Simulation summary

[DFT-PBEsol] LaYAg2 (space group Fm-3m): elastic Debye temperature = 190.2 K